Simulation summary

[r2SCAN+rVV10] clean InN (101̄0) facet, reaction NH2N(CH3)2(g) → NH2* + N(CH3)2* (dissociative adsorption; NH2 goes to the In atom and N(CH3)2 to the N atom) at two bonded surface atoms (bare In and bare N), surface supercell of 1.61 nm² (remark: this method missed its lab check on barriers; a carrier lies partly on the slab's underside; a higher saddle may lie on the way): energy barrier measured from the adsorbed state = 2.53 eV, TS energy vs. separated reactants = 0.46 eV, reverse activation energy = 2.80 eV
[r2SCAN on HSE06 geometries] zinc blende SiGe, substitutional Mn impurity at the Si site, an ordered alloy, charge 0, spin 3/2, about C3v symmetry, nucleus: Mn with 4 Ge at 2.45 to 2.51 Å, part of the defect and with the most spin (remark: may be spin-contaminated; sensitive to the k-mesh): spin-up minus spin-down electron count in the atom's Voronoi cell = 4.068 electrons
[HSE] β-Ga2O3 (C2/m), interstitial Cl: nearest-neighbour distance d_NN of Cl (neighbour: O), charge +3 = 1.52 Å
[r2SCAN-D4//ωB97X-D3(BJ)] gas-phase dissociative ionization e⁻ + Zr(NMe2)3(OSiH3) → Zr(NMe2)3⁺ + SiH3O + 2 e⁻ (remark: not checked against measurements): 0 K thermochemical threshold energy = 10.78 eV
[r²SCAN] tetragonal Nb₄N₃ (I4/mmm, No. 139), Os diffusion by exchange with a vacancy, substitutional on the Nb site, paired with a Nb vacancy, chemical potentials limited by the elemental phases or spontaneous vacancy formation, competing compounds neglected (remark: this method missed its lab check; diffusion in real samples may be far faster): Nb-rich activation energy for diffusion via equilibrium vacancies = 4.68 eV, N-rich activation energy for diffusion via equilibrium vacancies = 3.06 eV
[r²SCAN] monoclinic (P21/c) HfO2 with La on 12.5% of the cation sites and compensating vacancies on 3.12% of the O sites, with the dopants filling adjacent cation planes in turn, normal to the polar phase's b axis, stress-free, Hf28La4O62 cell: mean strain-clamped static permittivity, electronic plus ionic = 20.0, minimum principal static dielectric constant (clamped, constant strain) = 17.2, median principal value of the static relative permittivity tensor, constant strain = 20.5, highest principal component of the static clamped-strain permittivity = 22.2
[rev-vdW-DF2 on r2SCAN+rVV10 geometries] glassy GeSe₂, reaction Se-Se + HCl → Se-Cl + H-Se of one molecule with one Se-Se bond, at one typical 2.35 Å bond, attacked Se bonded to 1 Se and 1 Ge, leaving Se bonded to 1 Se and 1 Ge at 96° to the bond (remark: barely checked against measurements; a learned potential made the glass; other bonds change too; probably about 0.2 eV too low, to judge by coupled cluster on molecules; the highest of 2 saddles; the attacked bond doesn't fully break): energy of the activated complex relative to the free gas and the bare glass = 1.13 eV, ΔE‡ relative to the molecule's lowest minimum beside the bond = 1.38 eV
[r²SCAN] amorphous GaZnO_x (Ga/Zn = 1/2), Zn atom (bonded to 4 O; 3.96 Å from the defect) at an O vacancy holding one H (charge -1; as H on metal; the missing O was bonded to 3 Ga; nearest metals Ga at 1.5 Å, Ga at 1.9 Å, Ga at 2.0 Å, Zn at 2.5 Å and Zn at 3.4 Å) (remark: not checked against measurements; a learned potential made the glass; it may ionize in a larger cell; metals trap two of the electrons, and in HSE06 such forms are almost never as stable as charge +1; without the cell's charged background, about 0.2 eV higher per unit of positive charge; with the core hole its sign may differ): initial-state zinc 1s core-electron binding energy minus its mean value in the film without defects = 0.06 eV, change in the atom's initial-state Zn 1s binding energy on introducing the defect = 0.04 eV
[HSE] aluminum nitride (AlN), Zn–Li defect pair (Zn_Al–Li_Al), lowest-energy structure taken separately for each charge (remark: the spin is unsure; not checked against measurements): formation energy relative to the unstrained crystal at -1.5% hydrostatic volume strain, defect charge 0 = 159 meV, formation energy relative to the unstrained crystal at +1.5% hydrostatic volume strain, defect charge 0 = -166 meV, strain-induced shift in formation energy under -2% in-plane biaxial strain on (001), charge state q = 0 = 345 meV, strain-induced shift in formation energy under +2% in-plane biaxial strain on (001), charge state q = 0 = -459 meV, ΔE_form (-1% strain, uniaxial stress ∥ [100], q = 0, most stable orientation) = 64 meV, ΔE_form (+1% strain, uniaxial stress ∥ [100], q = 0, most stable orientation) = -80 meV
[r2SCAN+rVV10] O-vacancy center near the interface of a nitrided SiO₂ gate dielectric on polar-oriented 4H-SiC, 0.6 Å into the amorphous SiO2 from interface 2, the C face, (000-1), of 4H-SiC against nitrided SiO2, total charge 0, reaction: Si-C + H2O → Si-OH + H-C (remark: one path at one site in one model; an end point may not be fully relaxed; may include a change elsewhere in the stack; the path dips below its start; not checked against measurements): forward activation energy = 0.79 eV, reaction energy = -1.16 eV
[PBEsol on r2SCAN geometries] HfN (Fm-3m), dissolved Ge, rich limits set by the pure elements or spontaneous vacancies, ignoring other compounds (remark: the same calculation in r2SCAN missed its lab check): activation energy for Hf-vacancy-mediated diffusion at equilibrium under Hf-rich conditions, referenced to the most stable site = 7.14 eV, Hf-rich equilibrium activation enthalpy of diffusion via V_N, with its most stable site as the zero of energy = 3.49 eV, N-rich equilibrium activation enthalpy of diffusion via V_Hf, with its most stable site as the zero of energy = 3.34 eV, activation energy for N-vacancy-mediated diffusion at equilibrium under N-rich conditions, referenced to the most stable site = 7.28 eV
[LAK ΔSCF on r2SCAN geometries] amorphous In-Zn oxide (In:Zn = 5:1), O atom (of a hydroxyl; neighbours Zn at 2.01 Å (which has 4 O), In at 2.08 Å (5 O), Zn at 2.30 Å (5 O); H at 1.000 Å; 1.0 Å from the defect) at interstitial H (charge -1; as a hydroxyl; nearest metals Zn at 2.5 Å, Zn at 2.6 Å, In at 2.7 Å, In at 2.7 Å and In at 2.8 Å) (remark: a learned potential made the glass; it may ionize in a larger cell; metals trap two of the electrons, and in HSE06 such forms are almost never as stable as charge +1; without the cell's charged background, about 0.2 eV higher per unit of positive charge): XPS chemical shift ΔE_b of the O 1s level relative to its mean in the defect-free film = 0.49 eV
[r²SCAN] O vacancy with added NH near the interface of Al2O3 on As-terminated In0.5Ga0.5As(001), 1.0 Å inside the amorphous Al₂O₃ layer from interface 1, the top As-terminated (001) In₀.₅Ga₀.₅As face (remark: one site in one model; this method missed its lab check): bond length N-H (q = 0) = 1.014 Å, harmonic ν(N-H) at charge state 0 = 3489 1/cm, anharmonic N–H stretch-mode frequency at charge state 0 = 3317 1/cm, harmonic ν(N-D) at q = 0 = 2549 1/cm, ν_anh(N-D), charge 0 = 2458 1/cm
[(RPA+rSE)@PBEsol//r2SCAN+rVV10] initially bare α-MoO3(010), after replacing 0.8 O per nm² by S, reaction O(surface) + H2S(g) → S(surface) + H2O(g), 1.29 nm² cell (remark: not checked against measurements; rSE may overbind here; the slab may be too thin): mean energy of reaction for building up this coverage from zero = -0.01 eV
[RPBE//r2SCAN+rVV10] H-Si(111) surface with each top Si atom singly terminated, etch step (*Si)3Si(OCH3) + H2O(g) → (*Si)2Si(OCH3)(OH) + *SiH (H2O breaking the Si-Si back bond), in-plane cell area of 1.15 nm² (remark: not checked against measurements): adsorption energy of the pre-reaction complex (negative if exothermic) = -0.03 eV, energy of the product state with respect to the non-interacting reactants = 0.54 eV
[HSE06 on r2SCAN geometries] amorphous InGaO_x (In/Ga = 1/2), O atom (bonded to 1 In and 3 Ga; to 1 In and 2 Ga without the defect; 2.50 Å from the defect) at an O vacancy holding one H (charge +1; as H on metal; the missing O was bonded to 3 Ga; nearest metals Ga at 1.7 Å, Ga at 1.9 Å, Ga at 2.2 Å, In at 3.2 Å and Ga at 3.7 Å) (remark: such values missed their lab check; a learned potential made the glass; includes a lasting rearrangement of the glass): nuclear quadrupole coupling constant C_Q of ¹⁷O = 2.18 MHz
[binary-encounter-Bethe (BEB) theory on G0W0 levels//ωB97X-D3(BJ)] gaseous Hf(MeCp)(NMe2), name: (dimethylamido)(methylcyclopentadienyl)hafnium (remark: not checked against measurements; a ground state's spin is unsure; spin-contaminated): total electron-impact ionization cross section at 50 eV = 29.8 Å², total electron-impact ionization cross section at 70 eV = 30.6 Å², total electron-impact ionization cross section at 100 eV = 29.2 Å², total electron-impact ionization cross section at 200 eV = 22.6 Å², total electron-impact ionization cross section at 500 eV = 13.0 Å², total electron-impact ionization cross section at 1000 eV = 7.84 Å²
[rev-vdW-DF2] CH₃O on the (101̄5) surface of ruthenium precovered with 5.9 C₂H₅ species per nm², A = 1.35 nm² (remark: the layer rearranges into a higher form than its reference, and a lower one may exist; the layer has a lower arrangement that the search missed; the search may have missed a lower arrangement of the layer): d(O_ads–Ru_surf), shortest = 2.08 Å, longest intra-adsorbate C-H bond length = 1.11 Å, intramolecular C–O bond length of the adsorbed species = 1.42 Å
[HSE] α-quartz SiO2 (P3221), Ge on Si's site next to S on O's site, charge +1, spin 1/2, about C1 symmetry, nucleus: O with 2 Si at 1.62 Å, 2.88 Å from the atom with the most spin: ¹⁷O principal hyperfine coupling constant (smallest in magnitude) = -7.03 MHz, oxygen-17 hyperfine interaction tensor eigenvalue with the middle absolute value = -7.11 MHz, ¹⁷O HFC principal value A_ii (greatest in magnitude) = -21.1 MHz, core spin-polarisation contribution to A_iso(¹⁷O) = 3.53 MHz
[r2SCAN ΔSCF on r2SCAN+rVV10 geometries] distorted, bare (100) slab of cubic TaN, C atom (bonded to H and 2 C, and to Ta of the surface) of intact adsorbed Pt(MeCp)Me3, surface concentration Γ = 0.65 nm⁻² (remark: not checked against measurements; the thin slab distorts; the surface is metastable, as it has a lower form; partly dissociated, with a bond stretched by over 18%; the slab is probably too thin, so it may be 0.4 eV off): core-level C 1s binding-energy shift (relative to C bonded to H, 2 C and Pt in gaseous Pt(MeCp)Me3, 1.41, 1.43 and 2.33 Å from its heavy neighbours, after adding the adsorbate-free surface's work function) = -2.83 eV, initial-state part of the C 1s shift (relative to C bonded to H, 2 C and Pt in gaseous Pt(MeCp)Me3, 1.41, 1.43 and 2.33 Å from its heavy neighbours, after adding the adsorbate-free surface's work function) = -1.07 eV, final-state (screening) part of the C 1s shift (relative to C bonded to H, 2 C and Pt in gaseous Pt(MeCp)Me3, 1.41, 1.43 and 2.33 Å from its heavy neighbours, after adding the adsorbate-free surface's work function) = -1.76 eV
[rev-vdW-DF2] bare tetragonal SrTiO3(001), TiO2-ended, ordered monolayer of the sulfonic acid C18H38O3S (R-SO3H → RSO3* + H*, R = octadecyl, H* on a surface anion), 4.95 molecules per nm², 3 per cell: no. of gauche bonds in tails = 0 per cell, ⟨N_bonds⟩ (molecule–surface) = 1.33 per molecule, average adsorbate–substrate bond length d(O–Ti) = 2.01 Å
[HISS] an O vacancy with added NH near the interface of amorphous HfO2 on amorphous SiO2, 0.3 Å into the amorphous HfO2 from interface 1 (remark: one site in one model; shallow levels aren't counted; includes a wider rearrangement of the stack): most stable defect charge state with the Fermi energy at the amorphous HfO₂ valence-band edge = 2 e, equilibrium charge state at E_F = E_C in a-HfO₂ = -2 e
[HSE] hexagonal lanthanum oxide (P3̄m1, No. 164), substitutional Sb impurity at the La site, charge -1, spin 1/2, about Cs symmetry, nucleus: La with 7 O at 2.36 to 2.79 Å, 3.48 Å from the atom with the most spin, mean of 2 alike (remark: this charge is never the stable one; the isotropic part lacks core polarization): principal ¹³⁹La hyperfine coupling of smallest magnitude = 1.03 MHz, principal ¹³⁹La hyperfine coupling of second-largest magnitude = 2.26 MHz, lanthanum-139 principal hyperfine constant A_zz (largest in magnitude) = 14.1 MHz
[TASK] O vacancy defect near the interface of an amorphous SiO₂ film with a β-Ga₂O₃(2̄01) substrate, a-SiO₂ side, 5.7 Å from interface 1, site with 2 Si nearest neighbors (remark: one site in one model; not converged with the cell's size; the same calculation in HSE06 missed its lab check): effective U for charge state +1 = -1.89 eV